formula  case  method  single-atom (Einstein) wavenumber (stiffest axis, with all other atoms held) [cm-1]  single-atom (Einstein) wavenumber (middle axis, with all other atoms held) [cm-1]  single-atom (Einstein) wavenumber (softest axis, with all other atoms held) [cm-1]
beta-silicon carbide  (B_Si + B_Si) complex, 3C polytype, charge 0, Cs symmetry, atom: the defect's B with the longer distance to its nearest C, with 3 C as neighbours  r²SCAN  745  741  586
wurtzite gallium(III) nitride  (F_N + Fe_Ga) complex, charge +1, Cs symmetry, atom: the defect's F, with 3 Ga as neighbours  r²SCAN  296  275  228